Calculated properties

Within r2SCAN+rVV10, La<sub>4</sub>BiSe<sub>3</sub> in Pmmm is found to have a colour CIELAB (L*) of 55, a colour CIELAB (a*) of -4, a colour CIELAB (b*) of -2 and a colour CIELAB (C*) of 4.
BaAuAlSn<sub>2</sub> in I4mm was studied in r²SCAN, where its colour CIELAB (L*) equals 79, its colour CIELAB (a*) equals 1, its colour CIELAB (b*) equals 1 and its colour CIELAB (C*) equals 2.
Within r²SCAN, LaPtAu<sub>4</sub> in R3m is found to have a colour CIELAB (L*) of 77, a colour CIELAB (a*) of 3, a colour CIELAB (b*) of -1 and a colour CIELAB (C*) of 4.
Within r²SCAN, Ba<sub>3</sub>Ga<sub>2</sub>Al<sub>3</sub> in P6<sub>3</sub>/mmc is found to have a colour CIELAB (L*) of 77, a colour CIELAB (a*) of 0.00, a colour CIELAB (b*) of 1 and a colour CIELAB (C*) of 1.
DyMgPd in P-62m was studied in r²SCAN, where its colour CIELAB (L*) equals 82, its colour CIELAB (a*) equals -4, its colour CIELAB (b*) equals 12 and its colour CIELAB (C*) equals 13.
SrPdAl in Pbcm was studied in r²SCAN, where its colour CIELAB (L*) equals 82, its colour CIELAB (a*) equals -2, its colour CIELAB (b*) equals 5 and its colour CIELAB (C*) equals 5.
Within r²SCAN, Rh3BiTe in Pmc21 is found to have a colour CIELAB (L*) of 80, a colour CIELAB (a*) of 0.00, a colour CIELAB (b*) of 4 and a colour CIELAB (C*) of 4.
Ti<sub>5</sub>Sn<sub>2</sub>C<sub>3</sub> in R-3m was studied in r²SCAN, where its colour CIELAB (L*) equals 74, its colour CIELAB (a*) equals -1, its colour CIELAB (b*) equals 0.00 and its colour CIELAB (C*) equals 1.
HfZrAl in P63/mmc was studied in r²SCAN, where its colour CIELAB (L*) equals 76, its colour CIELAB (a*) equals -2, its colour CIELAB (b*) equals -1 and its colour CIELAB (C*) equals 2.
CaScBi in I4/mmm was studied in r2SCAN+rVV10, where its colour CIELAB (L*) equals 66, its colour CIELAB (a*) equals -5, its colour CIELAB (b*) equals -7 and its colour CIELAB (C*) equals 8.
Within r2SCAN+rVV10, InSb<sub>2</sub>Se in R3m is found to have a colour CIELAB (L*) of 78, a colour CIELAB (a*) of -2, a colour CIELAB (b*) of 1 and a colour CIELAB (C*) of 2.
Within r²SCAN, Pd6GaSb in P4/mmm is found to have a colour CIELAB (L*) of 85, a colour CIELAB (a*) of 0.00, a colour CIELAB (b*) of 1 and a colour CIELAB (C*) of 1.
Within r²SCAN, MgHf<sub>2</sub>Pt<sub>3</sub> in Imma is found to have a colour CIELAB (L*) of 73, a colour CIELAB (a*) of 3, a colour CIELAB (b*) of 16 and a colour CIELAB (C*) of 16.
Within r²SCAN, YZnAlGe<sub>2</sub> in P3m1 is found to have a colour CIELAB (L*) of 72, a colour CIELAB (a*) of 3, a colour CIELAB (b*) of -8 and a colour CIELAB (C*) of 9.
ThRu in Cmcm was studied in r²SCAN, where its colour CIELAB (L*) equals 81, its colour CIELAB (a*) equals 0.00, its colour CIELAB (b*) equals 1 and its colour CIELAB (C*) equals 1.
MgNb3S6 in P6322 was studied in r²SCAN, where its colour CIELAB (L*) equals 66, its colour CIELAB (a*) equals -2, its colour CIELAB (b*) equals -4 and its colour CIELAB (C*) equals 4.